Simulation summary

Ag3Al (I4/mmm) was studied in DFT (PBEsol), where its formation enthalpy equals -0.10 eV atom⁻¹.
cubic CuZnNi2 (#225) was studied in DFT (r2SCAN), where its formation enthalpy equals -0.11 eV atom⁻¹.
tetragonal ZnMgTe2 (#115) was studied in DFT (LDA), where its formation enthalpy equals -0.60 eV atom⁻¹.
monoclinic Ga3In4As3Sb4 (#8) was studied in DFT (PBEsol), where its formation enthalpy equals -0.13 eV atom⁻¹.
Sc7AlN8 (Cmmm) was studied in PET-OMAD-S (machine-learned potential), where its formation enthalpy equals -1.97 eV atom⁻¹.
Within DFT (PBEsol), SrCaHg4Bi4 (P2/m) is found to have a formation enthalpy of -0.39 eV atom⁻¹.
hexagonal ThK2F6 (#189) was studied in DFT (LDA), where its formation enthalpy equals -3.86 eV atom⁻¹.
Within r2SCAN+rVV10, Pb2ZrTiO6 (P4/mmm) is found to have a formation enthalpy of -2.64 eV atom⁻¹.
Within PET-OMAD-S (machine-learned potential), monoclinic WTiNbSi6 (#3) is found to have a formation enthalpy of -0.58 eV atom⁻¹.
Within DFT (PBE), Ru3Ga (P63/mmc) is found to have a formation enthalpy of 0.07 eV atom⁻¹.
Within DFT (PBEsol), RuCoAl2 (P4/mmm) is found to have a formation enthalpy of -0.62 eV atom⁻¹.
Within MACE-MPA-0 (machine-learned potential), tetragonal CrTiCN (#123) (remark: not the ground state) is found to have a formation enthalpy of -0.70 eV atom⁻¹.
trigonal GaScN2 (#164) was studied in WC (remark: doubtful: it includes the strain energy of another functional's geometry), where its formation enthalpy equals -1.10 eV atom⁻¹.
GaAlAsSb (P3m1) was studied in DFT (PBE), where its formation enthalpy equals -0.26 eV atom⁻¹.
Nb2Ru3Ag (R-3m) was studied in DFT (PBE), where its formation enthalpy equals 0.27 eV atom⁻¹.
Within DFT (PBEsol), TiTaGe2Si2 (C2) is found to have a formation enthalpy of -0.50 eV atom⁻¹.
tetragonal TiZrN2 (#123) was studied in DFT (PBEsol), where its formation enthalpy equals -1.88 eV atom⁻¹.
Within DFT (PBEsol), hexagonal ReBa3H7 (#194) is found to have a formation enthalpy of -0.40 eV atom⁻¹.
tetragonal InScN2 (#123) was studied in DFT (PBEsol), where its formation enthalpy equals -0.91 eV atom⁻¹.
Si5GeN8 (Pm) was studied in DFT (PBE), where its formation enthalpy equals -0.87 eV atom⁻¹.
tetragonal BiAuO2 (#99) was studied in PBE+D3(BJ), where its formation enthalpy equals -0.35 eV atom⁻¹.
Within SCAN, orthorhombic InSbPAs (#25) (remark: doubtful: it includes the strain energy of another functional's geometry) is found to have a formation enthalpy of 0.00 eV atom⁻¹.
tetragonal PtTaSi2 (#123) was studied in AM05, where its formation enthalpy equals -0.51 eV atom⁻¹.
Within DFT (PBEsol), trigonal Ga3N2P (#156) is found to have a formation enthalpy of -0.32 eV atom⁻¹.